ordered Sr$_{0.8}$Ca$_{0.2}$S (#139), neutral interstitial H, 30-atom cell, from the pure elements by LDA (remark: doubtful: it includes the strain energy of another functional's geometry) → ΔE$_{f}$ 1.48 eV